Simulation summary

crystal, system, method, remark, result
Mo/MoO₂/Mo sandwich with bcc (110) leads and ~4 Å of melt-quenched MoO₂, "lowest-energy structure of 3 small-cell samples, stack written from bottom to top, close-packed directions parallel", RPBE, the same calculation in r2SCAN missed its lab check; a learned potential made the glass; the film has reacted with the leads, "W_sep,rigid at the weakest cut 1.55 J/m^2; W_sep (rigid), lower Mo to MoO₂ 3.95 J/m^2; unrelaxed W_ad, MoO₂/upper Mo 7.00 J/m^2"
gaseous Se(NCO)2, name: bis(isocyanato)selenium, CCSD(T)//ωB97X-D3(BJ), not checked against measurements; an electronic state is unsure, EA_v 0.14 eV